DFT results

With r²SCAN with HSE06 band edges, we obtain for the S_Hg defect in ordered Hg₀.₅Zn₀.₅S (Cm, #8) (2a position with (x, y, z) = (0, 0, 0)) (remark: further charges may be stable) a unpaired electrons (charge +2) of 0.00, a unpaired electrons (charge +1) of 1 and a unpaired electrons (charge 0) of 0.00. With r²SCAN with HSE06 band edges, we obtain for interstitial Li in Zn3O(SO4)2 (P21/m) (remark: further charges may be stable) a unpaired electrons (charge +1) of 0.00 and a unpaired electrons (charge 0) of 1. With r²SCAN+rVV10 with HSE06 band edges, we obtain for the Li_Ca defect in ordered Sr₀.₅Ca₀.₅Te₀.₅Se₀.₅ (R3m, #160) (remark: further charges may be stable) a unpaired electrons (charge 0) of 1 and a unpaired electrons (charge -1) of 0.00. With r²SCAN with HSE06 band edges, we obtain for the Nbᵢ defect in NbInO₄ (C2/m, #12) a unpaired electrons (charge +5) of 0.00, a unpaired electrons (charge +4) of 1, a unpaired electrons (charge +3) of 2, a unpaired electrons (charge +2) of 1, a unpaired electrons (charge +1) of 0.00 and a unpaired electrons (charge 0) of 1. Calculations on Y on Ge's site in Y3CuGeS7 (P63) with r²SCAN with HSE06 band edges (remark: further charges may be stable) yield a unpaired electrons (charge 0) of 1 and a unpaired electrons (charge -1) of 0.00. With r²SCAN with HSE06 band edges, we obtain for the Sr_Zn defect in ZnSr₂N₂ (I4/mmm, #139) a unpaired electrons (charge +1) of 1 and a unpaired electrons (charge 0) of 0.00. With r²SCAN+rVV10 with HSE06 band edges, we obtain for the v_Zn defect in SnZn₂Se₄ (I4̄, #82) (2a position with (x, y, z) = (0, 0, 0)) (remark: further charges may be stable) a unpaired electrons (charge 0) of 0.00, a unpaired electrons (charge -1) of 1 and a unpaired electrons (charge -2) of 0.00. With r²SCAN+rVV10 with HSE06 band edges, we obtain for I vacancy in Na2PbI4 (Cmmm) (site 4g at 0.24 0 0) (remark: further charges may be stable) a unpaired electrons (charge +1) of 0.00, a unpaired electrons (charge 0) of 1 and a unpaired electrons (charge -1) of 0.00. With r²SCAN with HSE06 band edges, we obtain for the Se_Br defect in Bi₂NdO₄Br (P4/mmm, #123) (remark: further charges may be stable) a unpaired electrons (charge 0) of 1 and a unpaired electrons (charge -1) of 0.00. Calculations on the Zn_C defect in diamond (C) with r²SCAN with HSE06 band edges yield a unpaired electrons (charge 0) of 2, a unpaired electrons (charge -1) of 1 and a unpaired electrons (charge -2) of 0.00. With r²SCAN with HSE06 band edges, we obtain for interstitial Mo in scheelite-type CaMoO4 (I41/a) (remark: further charges may be stable) a unpaired electrons (charge +4) of 0.00, a unpaired electrons (charge +3) of 1, a unpaired electrons (charge +1) of 1 and a unpaired electrons (charge 0) of 0.00. Calculations on the v_Y defect in Ga₂Y₄O₉ (P2₁/c, #14) (4e (0.41, 0.63, 0.06)) with r²SCAN with HSE06 band edges (remark: further charges may be stable) yield a unpaired electrons (charge +3) of 0.00, a unpaired electrons (charge +2) of 1, a unpaired electrons (charge +1) of 0.00, a unpaired electrons (charge -2) of 1 and a unpaired electrons (charge -3) of 0.00.